Simulation summary

DFT-r2SCAN predicts that a Zn atom (bonded to 4 O; 2.87 Å from the defect) at interstitial H (charge +1; as a hydroxyl; nearest metals Ga at 2.2 Å, Ga at 2.4 Å, Zn at 2.5 Å, Zn at 2.7 Å and Zn at 2.9 Å) in a-GaZnO (Ga:Zn = 1:2) (remark: such values missed their lab check; a learned potential made the glass) has a C_Q (e²qQ/h) of ⁶⁷Zn of -24.1 MHz and an asymmetry parameter η of the electric field gradient tensor of 0.73.

DFT-r2SCAN predicts that a Zn atom (neighbours O at 1.91, 1.96 and 2.13 Å; H at 1.79 Å; nearest metal Zn at 2.67 Å; 1.79 Å from the defect) at an O vacancy holding one H (charge -1; as H on metal; the missing O was bonded to 1 In and 3 Zn; nearest metals Zn at 1.8 Å, Zn at 2.0 Å, Zn at 2.2 Å, In at 2.7 Å and Zn at 3.0 Å) in a-InZnO (In:Zn = 1:5) (remark: such values missed their lab check; a learned potential made the glass; it may ionize in a larger cell; metals trap two of the electrons, and in HSE06 such forms are almost never as stable as charge +1; includes a lasting rearrangement of the glass) has a C_Q (e²qQ/h) of ⁶⁷Zn of -25.0 MHz and an asymmetry parameter η of the electric field gradient tensor of 0.33.

HSE06 on r2SCAN geometries predicts that a Zn atom (bonded to 4 O at 1.92 to 2.16 Å) in a-InZnO (In:Zn = 1:2) (no defects, quench #4) (remark: such values missed their lab check; a learned potential made the glass) has a C_Q (e²qQ/h) of ⁶⁷Zn of 26.5 MHz.

LAK on r2SCAN geometries gives a Zn atom (neighbours O at 1.90, 1.92, 1.96 and 2.38 Å; nearest metal Zn at 2.58 Å; 2.24 Å from the defect) at an O vacancy (charge +2; the missing O was bonded to 4 Zn; nearest metals Zn at 1.6 Å, Zn at 1.9 Å, Zn at 2.2 Å, Zn at 2.5 Å and Zn at 3.1 Å) in amorphous Ga-Zn oxide (Ga:Zn = 1:5) (remark: such values missed their lab check; a learned potential made the glass; includes a lasting rearrangement of the glass) a C_Q (e²qQ/h) of ⁶⁷Zn of 44.3 MHz and an asymmetry parameter η of the electric field gradient tensor of 0.37.